Computed values

r2SCAN meta-GGA predicts that orthorhombic ScNbSb (Pnma) has a real dielectric function ε_1(633 nm) of 3.3 and an imaginary permittivity ε″ at 633 nm of 19.
r2SCAN+rVV10 gives trigonal Ni2IrTe6 (P-31m) a real dielectric function ε_1(633 nm) of -1.3 and an imaginary permittivity ε″ at 633 nm of 21.
r2SCAN meta-GGA gives trigonal ordered Ta1.5Nb0.5GeC (P3m1) a real dielectric function ε_1(633 nm) of -0.61 and an imaginary permittivity ε″ at 633 nm of 20.
r2SCAN meta-GGA predicts that tetragonal ZrTi2W (P4/mmm) has a real dielectric function ε_1(633 nm) of -3.0 and an imaginary permittivity ε″ at 633 nm of 20.
r2SCAN meta-GGA gives monoclinic Ca3Sc2TaN6 (C2/m) a real dielectric function ε_1(633 nm) of 8.5 and an imaginary permittivity ε″ at 633 nm of 1.6.
r2SCAN meta-GGA predicts that orthorhombic Cu8Zn2Ga (Immm) has a real dielectric function ε_1(633 nm) of -15 and an imaginary permittivity ε″ at 633 nm of 5.2.
r2SCAN meta-GGA predicts that tetragonal ZrPt2 (I4/mmm) has a real dielectric function ε_1(633 nm) of 7.8 and an imaginary permittivity ε″ at 633 nm of 12.
r2SCAN meta-GGA predicts that orthorhombic Sr2NiGe3 (Fmmm) has a real dielectric function ε_1(633 nm) of 4.2 and an imaginary permittivity ε″ at 633 nm of 11.
r2SCAN+rVV10 predicts that ZnSn3Sb4 (R3m) has a real dielectric function ε_1(633 nm) of 13 and an imaginary permittivity ε″ at 633 nm of 8.5.
r2SCAN meta-GGA gives hexagonal Ba2In6Sn3 (P-62m) a real dielectric function ε_1(633 nm) of -5.7 and an imaginary permittivity ε″ at 633 nm of 25.
r2SCAN meta-GGA predicts that monoclinic Mg8NiAg2 (C2/m) has a real dielectric function ε_1(633 nm) of -21 and an imaginary permittivity ε″ at 633 nm of 23.
r2SCAN meta-GGA gives tetragonal Ce2NiN2 (I4/mmm) a real dielectric function ε_1(633 nm) of 9.9 and an imaginary permittivity ε″ at 633 nm of 19.
r2SCAN meta-GGA gives rhombohedral NiAuSn6 (R-3) a real dielectric function ε_1(633 nm) of -31 and an imaginary permittivity ε″ at 633 nm of 25.
r2SCAN meta-GGA gives SrLa5Al3 (P63/mcm) a real dielectric function ε_1(633 nm) of -7.8 and an imaginary permittivity ε″ at 633 nm of 23.
r2SCAN+rVV10 gives tetragonal CaSnSb (P4/nmm) a real dielectric function ε_1(633 nm) of 5.3 and an imaginary permittivity ε″ at 633 nm of 10.
r2SCAN meta-GGA predicts that In2AsSe (R-3m) has a real dielectric function ε_1(633 nm) of 8.6 and an imaginary permittivity ε″ at 633 nm of 6.0.
r2SCAN meta-GGA gives LaPd3Se4 (Pm-3n) a real dielectric function ε_1(633 nm) of 6.8 and an imaginary permittivity ε″ at 633 nm of 13.
r2SCAN meta-GGA gives La4RhGa12 (Im-3m) a real dielectric function ε_1(633 nm) of -5.3 and an imaginary permittivity ε″ at 633 nm of 31.
r2SCAN meta-GGA predicts that tetragonal Na4CdTl3 (P-4m2) has a real dielectric function ε_1(633 nm) of -11 and an imaginary permittivity ε″ at 633 nm of 29.
r2SCAN meta-GGA predicts that Ti2AuSn (I4/mmm) has a real dielectric function ε_1(633 nm) of 3.4 and an imaginary permittivity ε″ at 633 nm of 22.
r2SCAN meta-GGA gives orthorhombic Cu2PdSi (Cmcm) a real dielectric function ε_1(633 nm) of -11 and an imaginary permittivity ε″ at 633 nm of 19.
r2SCAN meta-GGA gives monoclinic Au5Ga (P21/m) a real dielectric function ε_1(633 nm) of -17 and an imaginary permittivity ε″ at 633 nm of 12.
r2SCAN meta-GGA gives cubic Co3Ge7 (Im-3m) a real dielectric function ε_1(633 nm) of 20 and an imaginary permittivity ε″ at 633 nm of 32.
r2SCAN meta-GGA gives LaPdAuAl2 (P4/nmm) a real dielectric function ε_1(633 nm) of -6.1 and an imaginary permittivity ε″ at 633 nm of 13.